Simulation summary

We ran GGA-PBEsol on ZrSnGeSi₃N₈ in R3m (+2.4% strain along [0001], no Poisson relaxation) and found that its electron effective mass is 0.17 m₀.
When a two-dimensional crystal of ordered W₀.₅Mo₀.₅Te₂ (isotropic in-plane strain of +1.2%) is calculated with GGA-PBE, the electron effective mass is 0.39 m₀.
We ran r²SCAN on Li₂TiWO₆ in P4/m and found that its electron effective mass is 0.52 m₀.
We ran DFT-LDA on KBBF (KBe₂BO₃F₂) (-2.25% biaxial strain in (0001), no Poisson relaxation) and found that its electron effective mass is 0.58 m₀.
When Al₆PAs₅ in P3m1 is calculated with revPBE+D3, the electron effective mass is 0.33 m₀.
We ran DFT-LDA on Rb₃Sb₂Cl₉ in P321 and found that its electron effective mass is 0.88 m₀.
We ran optB88-vdW on 24R-SiC in R3m and found that its electron effective mass is 0.47 m₀. Measurements on SiC (phase not stated) find an electron mass of 0.6 m_e (mean value).
When Ga₂AlN₃ in P3m1 (strained +4.5% in shear between [11̄00] and [0001]) is calculated with WC, the electron effective mass is 0.19 m₀.
We ran PBE+D3(BJ) on ordered Ga₀.₆₂₅Al₀.₃₇₅Se in P3m1 (+3% biaxial strain in (0001), no Poisson relaxation) and found that its electron effective mass is 0.12 m₀.
When ordered Sc₀.₅In₀.₅N in R3̄m is calculated with DFT-LDA, the electron effective mass is 0.70 m₀.
When rutile-type CaBr₂ in P4₂/mnm (uniaxially strained by +2% along [110]) is calculated with GGA-PBE, the electron effective mass is 0.59 m₀.
We ran LDA (VWN) on InAl₂PAs₂ in I4̄m2 and found that its electron effective mass is 0.09 m₀.
When InGaN2 in P3m1 is calculated with r²SCAN, the electron effective mass is 0.08 m₀.
When GaAlO₃ in Cm (+3% biaxial strain in (100), no Poisson relaxation) is calculated with BLYP+D3(BJ), the electron effective mass is 0.30 m₀.
We ran r²SCAN on ordered MgGe₀.₅Si₀.₅O₃ in Cc (strained +4.5% in shear between [100] and [010]) and found that its electron effective mass is 0.46 m₀.
We ran GGA-PBEsol on ordered LiTa₀.₅Nb₀.₅O₃ in P4/mmm (remark: doubtful) and found that its electron effective mass is 0.40 m₀.
We ran mBJ on calcite-type GaBO3 in R-3c (+3% biaxial strain in the (10-10) plane) and found that its electron effective mass is 0.54 m₀.
We ran GGA-PBE on calcite-type ScBO₃ (+2% biaxial strain in (112̄0), no Poisson relaxation) (remark: doubtful) and found that its electron effective mass is 1.65 m₀.
When ordered Ta₀.₅Nb₀.₅N in Cm is calculated with GGA-PBE, the electron effective mass is 0.48 m₀.
We ran GGA-PBE on CsRbSnBr2Cl4 in I-4m2 (+4.5% shear strain between [100] and [001]) (remark: doubtful: the differences between the cells may be largely numerical noise or rounding) and found that its electron effective mass is 0.55 m₀.
When trigonal Se is calculated with PBE+D3(BJ), the electron effective mass is 0.10 m₀.
When Rb₃TaNb₂O₉ in Cm (at the lattice parameters of K₃TaNb₂O₉) is calculated with GGA-PBEsol, the electron effective mass is 0.48 m₀.
We ran r²SCAN on quartz (SiO₂) in P3₂21 (under 3 GPa pressure) and found that its electron effective mass is 0.48 m₀. In the lab, SiO2 (amorphous) shows an electron mass of 0.5 m_e (film, tunnelling effective mass, thermally grown thin oxide, Fowler-Nordheim tunnelling).
When Y₂Al₅BN₈ in P3m1 (under 3 GPa pressure) is calculated with vdW-DF-C09, the electron effective mass is 0.36 m₀.
We ran GGA-PBEsol on Ba2ZnTeO6 in Fm-3m (+2% biaxial strain in the (001) plane) and found that its electron effective mass is 0.20 m₀.
When Ag₃AsS₃ in R3c (uniaxially strained by +3% along [0001]) is calculated with GGA-PBEsol, the electron effective mass is 0.46 m₀.
We ran GLLB-SC on SrPbAsBr in Pmm2 (remark: doubtful) and found that its electron effective mass is 0.81 m₀.
When double perovskite LiSr₂ReO₆ in Fm3̄m (uniaxially strained by +1% along [111]) is calculated with GGA-PBEsol, the electron effective mass is 0.89 m₀.
When SrBiO₃ in P2₁/c is calculated with GGA-PBEsol, the electron effective mass is 0.38 m₀.
We ran r²SCAN on Sc3Ga2AlN6 in Cm (+1.6% biaxial strain in the (100) plane, other dimensions held) and found that its electron effective mass is 0.31 m₀.
We ran rVV10 on a two-dimensional crystal of In₃AlGa₂Se₆ (isotropic in-plane strain of +1.2%) and found that its electron effective mass is 0.17 m₀.
When wurtzite AlSb is calculated with DFT-LDA, the electron effective mass is 0.15 m₀. In experiments on AlSb (zincblende, F-43m), the electron mass is 0.39 m_e.